With r²SCAN ΔSCF on r²SCAN+rVV10 geometries, we obtain for a Se atom (bonded to 2 H, and to Ti of the surface) of intact adsorbed H2Se on clean TiN(100) (0.86 nm⁻² coverage) (remark: not checked against measurements) a XPS chemical shift of Se 3d5/2 vs. Se bonded to 2 H in H2Se(g) (adsorbate-free surface work function added) of -2.85 eV, a Se 3d5/2 binding-energy shift excluding final-state relaxation, with the pre-adsorption surface work function added (reference: Se bonded to 2 H in gas-phase H2Se) of 0.69 eV and a final-state (FS) term of the Se 3d5/2 CLS (ref. Se bound to 2 H in H2Se gas, adsorbate-free surface WF added) of -3.54 eV.